FeLi₂O₃ (C2/m, #12) by r2SCAN+U → formation energy -1.82 eV/atom
Cu₄CsAs₂ (R3̄m, #166) by r²SCAN → formation energy -0.21 eV/atom
α-HgI2 (P42/nmc) by r2SCAN+rVV10 → formation energy -0.33 eV/atom [experiment: formation enthalpy = -105 kJ/mol (red, 298.15 K)]
LiCoNiAl4 (P4/mmm) by r²SCAN → formation energy -0.37 eV/atom
GeF₂·H₂O (P2₁, #4) by r2SCAN+D4 → formation energy -1.65 eV/atom
MgPbSrS₄ (I4̄, #82) by r²SCAN → formation energy -1.19 eV/atom
CHF (Amm2) by r2SCAN+D4 → formation energy -0.91 eV/atom
Ba₂As₃P₄Br (P2₁/m, #11) by r2SCAN+rVV10 → formation energy -0.89 eV/atom
BePt (Pm3̄m, #221) by r²SCAN → formation energy -0.77 eV/atom
In₃MgCa₂ (P3m1, #156) by PBEsol → formation energy -0.41 eV/atom
ordered KMg₀.₅Zn₀.₅P (Ibam, #72) by r2SCAN+rVV10 → formation energy -0.67 eV/atom
TiSrCl₆ (P1, #1) by r2SCAN+rVV10 → formation energy -2.25 eV/atom